GaN(0001) with 75% of the surface Ga atoms terminated by NH2 and 25% by NH3, after adsorption of 1.9 HCl/nm², 1.05 nm^2 surface supercell | rev-vdW-DF2//r²SCAN+rVV10 (remark: a rebuilt layer, which a real surface needn't reach; the polar slab has an unscreened field) | ΔV_vac relative to the unmodified surface, referenced to the bulk-like potential in the slab interior: 0.72 eV
Rh (Fm-3m, No. 225), solute Mn on the (111) surface, unreconstructed (332) vicinal face, close-packed B ledges with triangular microfacets, 12.3 Å terraces, Mn(ad) in an hcp hollow on the terrace, one per 8.0 Å of ledge | LDA on rescaled PBEsol geometries | μ(Mn): 3.8 μ_B
Ga-Zn-O in the amorphous phase (Ga:Zn at. ratio 1:5), O atom (bonded to 4 Zn; 2.49 Å from the defect) at an O vacancy holding one H (charge +1; as H on metal; the missing O was bonded to 1 Ga and 2 Zn; nearest metals Zn at 1.7 Å, Zn at 1.8 Å, Ga at 2.9 Å, Zn at 3.0 Å and Zn at 3.5 Å) | LAK on r²SCAN geometries (remark: such values missed their lab check; a learned potential made the glass) | ¹⁷O C_Q: 3.60 MHz
amorphous mixed oxide of indium, gallium and zinc in the atomic proportions 1:3:6, Zn atom (bonded to 4 O; 3.74 Å from the defect) at an O vacancy holding one H (charge -1; as H on metal; the missing O was bonded to 1 Ga and 2 Zn; nearest metals Ga at 1.8 Å, Zn at 1.9 Å, Zn at 2.5 Å, Ga at 2.9 Å and Zn at 3.4 Å) | LAK on r²SCAN geometries (remark: such values missed their lab check; a learned potential made the glass; it may ionize in a larger cell; metals trap two of the electrons, and in HSE06 such forms are almost never as stable as charge +1) | C_Q(⁶⁷Zn): -25.8 MHz
gas-phase reaction of Ga(CH3)3 with HN(CH3)2 to form Ga(N(CH3)2)(CH3)2 by proton transfer and CH4 elimination | PBE0-D3(BJ)//ωB97X-D3(BJ) | ΔHr(T = 298 K): -66.9 kJ/mol
β-Si3N4(0001) with 6.0 OH/nm² and 6.0 NH/nm², band of the O-H stretch of hydrogen-bonded OH bonded to Si (4 modes per cell) at the reacting site before the step O-H* + Hf(NMe2)4 → O-Hf(NMe2)3* + HNMe2, supercell cross-section 1.5 nm² | DFT-PBEsol (remark: such values missed their lab check in r2SCAN+rVV10) | harmonic freq. (intensity-weighted avg.): 3271 cm-1
monoclinic ZrO2 (P2_1/c, No. 14), N_O-Ga_Zr pair, charge +3, spin 1/2, on the O site with 3 Zr at a mean 2.09 Å, about C1 symmetry, nucleus: Zr with 7 O at 2.07 to 2.31 Å, 3.26 Å from the atom with the most spin | PBEsol on HSE06 geometries | e²qQ/h (⁹¹Zr): -44.9 MHz | Voronoi spin population of the atom: 0.015 electrons
the gas-phase dissociative electron attachment e⁻ + Sc(NH2)(OEt)2 → Sc(OEt)2⁻ + NH2 | PBE0-D3(BJ)//ωB97X-D3(BJ) (remark: not checked against measurements) | thermodynamic energy threshold E_thr at 0 K: 3.53 eV